DFT results

* (001) silicon with a Si4O5N2 overlayer, Si dangling bond (backed by three Si, a model of the Pb1 centre) with added H near the interface, 1.1 Å into the Si from interface 2: HSE06 (remark: one site in one model; a lower structure may be missing; this method missed its lab check) binding energy (positive = bound) relative to interstitial H located 5.5 Å into the Si, with the Fermi level at the Si valence band maximum 1.65 eV, E_bind w.r.t. interstitial H lying 5.5 Å into the Si (mid-gap Fermi energy in Si, positive for exothermic binding) 2.34 eV, E_bind w.r.t. interstitial H lying 5.5 Å into the Si (εF = E_CBM of Si, positive if exothermic) 2.31 eV